Calculated properties

- ferroelectric orthorhombic HfO2, carbon-on-oxygen substitution complexed with a scandium-on-hafnium substitution (C_O–Sc_Hf), charge +3, at a 3-fold site of O, C1 symmetry, local vibrational mode: the 3rd highest of 3: DFT-r2SCAN (remark: its lab check passed, but had no case like this; may lie within the host's longitudinal optical band) harmonic isotope shift ν(¹³C) − ν(¹²C) for substitution of the defect C atom -4.7 1/cm
- α-GaN, nitrogen self-interstitial complexed with the nitrogen self-interstitial (N_i–N_i), charge +1, C1 symmetry, local vibrational mode: the 3rd highest of 7, shared by the defect's N and N: DFT-r2SCAN harmonic isotopic shift on replacing both ¹⁴N atoms of the defect with ¹⁵N -20.8 1/cm, Δω_harm (¹⁴N → ¹⁵N, one N at 1.40 Å from the defect N) -13.5 1/cm
- bixbyite O3Y2, silicon-on-yttrium substitution complexed with a vacant oxygen site (Si_Y–Va_O), charge +3, C1 symmetry, local vibrational mode: the 2nd highest of 4: DFT-r2SCAN (remark: its lab check passed, but had no case like this) isotopic shift Δν in the harmonic approximation (³⁰Si relative to ²⁸Si at the Si atom of the defect) -11.3 1/cm